{"formula": "diffusion of the interstitial O along the Σ3 (111)[1-10] symmetric tilt grain boundary in CsCl-type RhAl", "xc": "PBEsol", "remark": "not checked against measurements", "segregation energy from the same defect in bulk RhAl (negative if bound) [eV]": -1.06}